In2Al4N3P3 [#156]
functional: hybrid DFT (HSE06)
calculated band gap: 0.32 eV

BaRhAl2 [R-3m]
functional: hybrid DFT (HSE06)
remark: doubtful: it includes the strain energy of another functional's geometry
formation energy: -0.66 eV/atom

Ga4N2PAs [#82]
functional: DFT-PBEsol
remark: without LO-TO splitting
highest zone-center phonon frequency: 550 cm-1

BaZnGa [#129]
functional: DFT-PBEsol
remark: doubtful: the average over energy may be far from the value at the Fermi level itself, and can even change the other way
density of states within about 0.2 eV of the Fermi level: 0.597 states/eV per atom